Computed values

| Crystal | Space group | Case | Functional | Minimum Ir–F interatomic distance in charge state -3 [Å] | Δr(Ir) from the lattice site, q = -3 [Å] | Minimum Ir–F interatomic distance in charge state -4 [Å] | Δr(Ir) from the lattice site, q = -4 [Å] |
|---|---|---|---|---|---|---|---|
| rutile magnesium fluoride | P4$_{2}$/mnm, #136 | Ir incorporated on the Mg sublattice | DD-RSH-CAM | 2.04 | 1.00 | 2.43 | 1.82 |